Calculated properties

## Pa₂SnS₆ [C2/c, no. 15]
r2SCAN + SOC results
bandgap (r2SCAN, SOC included): 1.38 eV

## Rb₂CaZrSe₄ [P2/m, no. 10]
r2SCAN + SOC results
bandgap (r2SCAN, SOC included): 1.03 eV

## Tl₂Ba₂O₅ [Pnma, no. 62]
r2SCAN + SOC results
bandgap (r2SCAN, SOC included): 0.77 eV

## phenacite-type LiZnAsO₄
r2SCAN + SOC results
bandgap (r2SCAN, SOC included): 3.85 eV